We ran HSE06 on Al2BaSi2O8 (space group No. 15) and found that its computed band gap is 6.6 eV.

We ran r2SCAN+rVV10 on 3R-In2ZnS4 and found that its mean electron mass is 0.19 m_e.

We ran r²SCAN on FeTiSb (space group No. 216) and found that its density is 6.94 g/cm³, its energy above competing phases is 22 meV/atom, its cohesive energy is 4.32 eV/atom and its states at Fermi level is 0.40 per eV per atom.

When HgCa6SI6Cl6 (space group No. 148) is calculated with r²SCAN, the computed band gap is 2.2 eV.